DFT results

When bromine substituting for selenium (BrSe) (site 2 of 3) in ordered RbSbS0.5Se1.5 (P1, #1) (on 1 of 12 sublattice sites) is calculated with DFT-PBEsol, the substitutional energy is -0.36 eV. We ran DFT (LDA) on niobium substituting for copper (NbCu) in chalcopyrite copper aluminium diselenide (on 1 of 10 sublattice sites) and found that its net magnetic moment of the simulation cell (spin only) is 3.926 μB and its maximum site-projected spin moment is 1.927 μB. We ran hybrid DFT (HSE06) on ZrAuIn (F-43m) and found that its strong-absorption onset (α = 10 μm⁻¹) is 1.279 eV, its power reflection coefficient at 589 nm is 53.43 %, its n at 589 nm is 5.161, its k at 589 nm is 2.525, its n at 193 nm is 1.529 and its k at 193 nm is 2.410. When a neutral V-on-Ir antisite (site 1 of 2) in VCrIr6 (P-6m2) (24-atom cell, from the pure elements) is calculated with optB86b-vdW (remark: doubtful: it includes the strain energy of another functional's geometry), the E_form is -0.29 eV. When a thin film exposing the (001) face of VMo (roughly 12 Å in thickness, corresponding to a {100} face of the cubic parent) is calculated with SOGGA, the work function is 4.06 eV. When BeHgS2 (R3m) is calculated with hybrid DFT (HSE06), the V/N is 19.6 Å³ per atom. When the neutral iron vacancy (VFe) (13-fold site) in Fe6Ge2P (P-62m, #189) (supercell size: 27 atoms) is calculated with PBEsol+DMFT, the highest long-lived on-site d-electron moment in the paramagnetic (PM) phase is 1.881 μB and the maximum instantaneous local moment of a d shell is 2.329 μB. We ran hybrid DFT (HSE06) on the (100) Mn2CrGeN surface (I4/mcm, #140) (5.2 Å thick) and found that its calculated bandgap energy is 0.00 eV.